Computed values

InN₃Zr₄ in P6₃/mmc, #194
functional: r2SCAN
volume: 15 Å³/atom

molybdenum dinitride in P6₃/mmc, #194, (0001) slab
functional: r²SCAN+rVV10
surface energy: 2.5 J/m2

TlInS2 in C2/c, (001) surface
functional: r²SCAN+rVV10
ionization energy: 6.0 eV

As₃PdSbTe₈Zr₈ in R3̄m, #166
functional: r2SCAN
shear modulus: 31 GPa
Young's modulus: 79 GPa

CoO₃Zn in C2/c, #15
functional: HSE06
volume: 10 Å³/atom

neodymium aluminum oxide in Imma, #74
functional: r2SCAN
density: 6.86 g/cm³
energy above competing phases: -74 meV/atom
measured: NdAlO3 (perovskite, R-3c): density = 6.89 g/cm³ (from unit-cell volume)

RbZr2SeS3 in Cmcm
functional: r²SCAN+rVV10
largest atomic moment: 0.13 μB
magnetisation: 0.03 T
size of the spin polarisation at Fermi level: 58 %
lead of parallel spins over the best other order: 12 meV per magnetic atom

CCoMn₄Sb₄ in I4/m, #87
functional: r2SCAN
bulk modulus: 49 GPa

FeGePa in F4̄3m, #216
functional: r2SCAN
net moment: 0.3 μB/atom

In2Ti8N9 in R-3m
functional: r2SCAN
shear modulus: 99 GPa
Young's modulus: 251 GPa

Co21Al2B6 in Fm-3m, (111) surface
functional: RPBE
surface energy: 2.1 J/m2

GeSeTi in P4/nmm, #129
functional: r²SCAN+rVV10
energy of formation: -0.9 eV/atom

Ba24HgHf5O34(O2) in P1
functional: r²SCAN0
computed band gap: 3.9 eV

molybdic anhydride in Pc, #7, (010) slab, on: anion
functional: r2SCAN
adsorption energy of H on an anion: -0.71 eV

CdFeMn₂Te₄ in I4̄2m, #121
functional: HSE06
computed least direct gap: 2.41 eV
computed band gap with spin-orbit coupling: 2.36 eV

AgAu₂Ga₂O₆Sc in C2/m, #12
functional: r2SCAN
density: 8.60 g/cm³
energy above competing phases: 20 meV/atom
cohesive energy: 4.75 eV/atom